## TlMnO(PO4) (space group Pnma)
r2SCAN+U results
density: 5.59 g/cm³
energy above competing phases: 72 meV/atom

## NiTiN2 (space group R-3m)
r²SCAN results
density: 6.03 g/cm³
cohesive energy: 5.61 eV/atom

## K2Mn3S4 (space group Ibam)
r²SCAN results
density: 2.76 g/cm³
cohesive energy: 3.77 eV/atom
experiment: K2Mn3S4 (orthorhombic): density = 2.83 g/cm³ (single crystal, X-ray)

## Ba3As6P8 (space group C2/m)
r²SCAN results
density: 3.69 g/cm³
energy above competing phases: 49 meV/atom
cohesive energy: 3.52 eV/atom

## strontium hexafluoroplumbate(IV) (SrPbF6) (space group P42/mcm)
r²SCAN results
density: 5.47 g/cm³
energy above competing phases: 7 meV/atom
cohesive energy: 4.17 eV/atom

## SrMnO2 (space group Pnma)
r2SCAN+U results
density: 5.24 g/cm³
energy above competing phases: -20 meV/atom

## MgCrO2 (space group P2/c)
GGA-PBE results
density: 4.32 g/cm³
energy above competing phases: 189 meV/atom
cohesive energy: 4.97 eV/atom

## Y2B4O8(C2O4) (space group P-1)
r²SCAN results
density: 2.99 g/cm³
energy above competing phases: 97 meV/atom
cohesive energy: 6.67 eV/atom

## BaBeSiO4 (space group P63)
r²SCAN results
density: 4.36 g/cm³
energy above competing phases: -15 meV/atom
cohesive energy: 6.31 eV/atom

## CuFeF5 (space group P-1)
r2SCAN+U results
density: 3.94 g/cm³
energy above competing phases: 25 meV/atom

## LuPuO4 (space group P4/mmm)
r²SCAN results
density: 11.00 g/cm³
cohesive energy: 6.61 eV/atom

## K4Au5Sn (space group C2/m)
r²SCAN results
density: 7.42 g/cm³
cohesive energy: 2.72 eV/atom
states at Fermi level: 0.22 per eV per atom